Calculated properties

orthorhombic MgCu2O4 in Imma, neutral Mg vacancy, cell size N_atoms = 28 by r2SCAN -> mean outward displacement of first-shell atoms from the defect site 0.053 Å, displacement d_max of the most displaced host atom 0.211 Å
orthorhombic CaLaAgSe3 in Cmcm, neutral Ag on the La site, cell size N_atoms = 36 by r2SCAN -> mean outward displacement of first-shell atoms from the defect site -0.141 Å, displacement d_max of the most displaced host atom 0.411 Å
hexagonal Ca5Mg in P-62m, neutral Mg vacancy, cell size N_atoms = 36 by r2SCAN -> mean outward displacement of first-shell atoms from the defect site 0.045 Å, displacement d_max of the most displaced host atom 0.047 Å
Hg2Zn2Se3Te in P-4m2, neutral Se-on-Te antisite, 32-atom cell by r2SCAN -> mean outward displacement of first-shell atoms from the defect site -0.112 Å, displacement d_max of the most displaced host atom 0.117 Å
tetragonal YAlSi in I41md, neutral Y vacancy, cell size N_atoms = 30 by r2SCAN -> mean outward displacement of first-shell atoms from the defect site -0.113 Å, displacement d_max of the most displaced host atom 0.368 Å
LiCuIn2S4 in I-4, neutral In-on-Cu antisite, 40-atom cell by r2SCAN -> mean outward displacement of first-shell atoms from the defect site 0.524 Å, displacement d_max of the most displaced host atom 0.531 Å
TaNi4P2 in P42/mnm, neutral P vacancy, 28-atom cell by r2SCAN -> mean outward displacement of first-shell atoms from the defect site -0.122 Å, displacement d_max of the most displaced host atom 0.354 Å
trigonal FeAlF6 in P-31c, neutral Fe vacancy, cell size N_atoms = 48 by r2SCAN -> mean outward displacement of first-shell atoms from the defect site -0.107 Å, displacement d_max of the most displaced host atom 0.285 Å
orthorhombic ZnVAlO4 in Imma, neutral Al on the Zn site, cell size N_atoms = 28 by r2SCAN -> mean outward displacement of first-shell atoms from the defect site -0.152 Å, displacement d_max of the most displaced host atom 0.161 Å
monoclinic Pb4Sn3S7 in Cm, neutral Pb vacancy (site 3 of 4), cell size N_atoms = 42 by r2SCAN -> mean outward displacement of first-shell atoms from the defect site 0.103 Å, displacement d_max of the most displaced host atom 0.358 Å
trigonal NaLiSiH6 in P312, neutral H vacancy, cell size N_atoms = 72 by r2SCAN -> mean outward displacement of first-shell atoms from the defect site -0.001 Å, displacement d_max of the most displaced host atom 0.094 Å
tetragonal ordered Sn0.125Ge0.875 in P-4m2, neutral Sn on the Ge site (site 1 of 4), cell size N_atoms = 32 by r2SCAN -> mean outward displacement of first-shell atoms from the defect site 0.123 Å, displacement d_max of the most displaced host atom 0.137 Å
CsY2F7 in Cmmm, neutral F vacancy (site 2 of 3), 40-atom cell by HSE06 -> mean outward displacement of first-shell atoms from the defect site -0.009 Å, displacement d_max of the most displaced host atom 0.040 Å
monoclinic CdSnSiO5 in C2/c, neutral Cd vacancy, cell size N_atoms = 48 by HSE06 -> mean outward displacement of first-shell atoms from the defect site 0.058 Å, displacement d_max of the most displaced host atom 0.217 Å
tetragonal SrRuCoAs2 in I-4m2, neutral Sr vacancy, cell size N_atoms = 25 by r2SCAN -> mean outward displacement of first-shell atoms from the defect site 0.009 Å, displacement d_max of the most displaced host atom 0.140 Å
tetragonal NiCu2Al in I-4m2, neutral Al on the Ni site, cell size N_atoms = 32 by r2SCAN -> mean outward displacement of first-shell atoms from the defect site 0.032 Å, displacement d_max of the most displaced host atom 0.122 Å